First-principles data

Formula; Symmetry; Case; Method; Remark; ²⁷Al quadrupolar coupling constant [MHz]; N↑ − N↓ in the atom's Voronoi cell [electrons]
alpha-Al2O3; R-3c; H-Cl pair (H_i–Cl_O), charge +1, spin 1/2, about C1 symmetry, nucleus: Al with 5 O at 1.78 to 2.04 Å, 1 H at 1.83 Å and 1 Cl at 2.26 Å, 1.83 Å from the atom with the most spin; PBEsol on HSE06 geometries; this charge is never the stable one; -4.23; 0.014
AlN; -; As at the N position (As_N), charge +2, spin 1, about Cs symmetry, nucleus: Al with 3 N at 1.84 to 1.86 Å and 1 As at 2.31 Å, 2.31 Å from the atom with the most spin; PBEsol on HSE06 geometries; -; 10.3; 0.024